{"formula": "(-311)-oriented Hf15PdO32 surface", "sg": "P1, #1", "xc": "DFT (r2SCAN)", "remark": "may be polar", "surface energy [J/m²]": 1.39}
{"formula": "(110)-oriented Cs8N21OH surface", "sg": "Pmm2, #25", "xc": "DFT (r2SCAN)", "surface energy [J/m²]": 0.15}
{"formula": "AcNiC2", "sg": "Cc", "case": "(010) surface, no spin", "xc": "DFT (r2SCAN)", "surface energy [J/m²]": 0.77}
{"formula": "(210)-oriented ZnMg3Te4 surface", "sg": "P-43m, #215", "xc": "r²SCAN+rVV10", "surface energy [J/m²]": 0.57}
{"formula": "CdBe3Te4", "sg": "P-43m", "case": "(100) surface", "xc": "DFT (r2SCAN)", "surface energy [J/m²]": 0.47}
{"formula": "(311)-oriented ZnIr2W3C surface", "sg": "Fd-3m, #227", "xc": "DFT (PBEsol)", "surface energy [J/m²]": 2.72}
{"formula": "SrHfO3", "sg": "Pnma", "case": "(112) surface", "xc": "DFT (r2SCAN)", "surface energy [J/m²]": 1.43}
{"formula": "(110)-oriented Re3As7 surface", "sg": "Im-3m, #229", "xc": "r²SCAN+rVV10", "surface energy [J/m²]": 1.23}
{"formula": "(001)-oriented chalcopyrite SnMgP2 surface", "xc": "DFT (r2SCAN)", "surface energy [J/m²]": 0.86}
{"formula": "(011)-oriented Nb6O surface", "sg": "P-1, #2", "xc": "DFT (r2SCAN)", "surface energy [J/m²]": 2.01}
{"formula": "(010)-oriented Ta3La3N8 surface", "sg": "Pc, #7", "xc": "DFT (r2SCAN)", "remark": "may be polar", "surface energy [J/m²]": 2.25}
{"formula": "(101)-oriented NiMo4Ge3 surface", "sg": "I4/mcm, #140", "case": "without spin polarization", "xc": "DFT (r2SCAN)", "surface energy [J/m²]": 1.84}
{"formula": "(21-31)-oriented Sn2Zr surface", "sg": "P6_222, #180", "xc": "DFT (r2SCAN)", "surface energy [J/m²]": 1.21}
{"formula": "(151)-oriented PbCdPtPd surface", "sg": "Cmcm, #63", "xc": "DFT (r2SCAN)", "surface energy [J/m²]": 0.90}
{"formula": "(332)-oriented Ni2B surface", "sg": "I4/mcm, #140", "case": "without spin polarization", "xc": "DFT (r2SCAN)", "surface energy [J/m²]": 2.54}
{"formula": "(11-26)-oriented BiCa2SbO6 surface", "sg": "R3, #146", "xc": "DFT (r2SCAN)", "surface energy [J/m²]": 1.05}
{"formula": "(10-10)-oriented Zn4CdTe5 surface", "sg": "P3m1, #156", "xc": "r²SCAN+rVV10", "surface energy [J/m²]": 0.36}
{"formula": "(101)-oriented RuCoSiP surface", "sg": "Pmn2_1, #31", "case": "without spin polarization", "xc": "DFT (r2SCAN)", "surface energy [J/m²]": 1.89}
{"formula": "(221)-oriented ScLa3O surface", "sg": "Pm-3m, #221", "xc": "r²SCAN+rVV10", "surface energy [J/m²]": 1.22}
{"formula": "(21-30)-oriented BePt5Mg3 surface", "sg": "P-62m, #189", "xc": "DFT (r2SCAN)", "surface energy [J/m²]": 1.59}
{"formula": "(01-13)-oriented Ge3Se5 surface", "sg": "P-3m1, #164", "xc": "DFT (PBEsol)", "surface energy [J/m²]": 0.25}
{"formula": "(10-2)-oriented Ga7Co8Y9 surface", "sg": "Pm, #6", "xc": "DFT (r2SCAN)", "surface energy [J/m²]": 1.11}
{"formula": "(0001)-oriented Al6Pt3Ni surface", "sg": "P3m1, #156", "case": "without spin polarization", "xc": "DFT (r2SCAN)", "surface energy [J/m²]": 1.60}
{"formula": "Ba16TiOsW6O40", "sg": "Cm", "case": "(010) surface", "xc": "DFT (r2SCAN)", "surface energy [J/m²]": 1.10}
{"formula": "(10-14)-oriented AlCo3O6 surface", "sg": "R3, #146", "case": "without spin polarization", "xc": "DFT (r2SCAN)", "remark": "may be polar", "surface energy [J/m²]": 2.69}
{"formula": "(10-14)-oriented NiGeO3 surface", "sg": "R-3, #148", "xc": "r²SCAN+U", "surface energy [J/m²]": 1.34}
{"formula": "HfZr2", "sg": "P6/mmm", "case": "(30-31) surface", "xc": "DFT (r2SCAN)", "surface energy [J/m²]": 2.07}
{"formula": "(120)-oriented Cd4Se3S surface", "sg": "Pmn2_1, #31", "xc": "r²SCAN+rVV10", "surface energy [J/m²]": 0.46}
{"formula": "(021)-oriented MgTe2O5 surface", "sg": "Pbcn, #60", "xc": "DFT (r2SCAN)", "surface energy [J/m²]": 0.50}
{"formula": "(100)-oriented IrBaAs2 surface", "sg": "P2_1/m, #11", "xc": "DFT (r2SCAN)", "surface energy [J/m²]": 0.58}
{"formula": "(001)-oriented Pd4Sb surface", "sg": "I4/m, #87", "xc": "DFT (r2SCAN)", "surface energy [J/m²]": 1.30}
{"formula": "(210)-oriented PbPd2Sm surface", "sg": "Fm-3m, #225", "xc": "DFT (r2SCAN)", "surface energy [J/m²]": 1.11}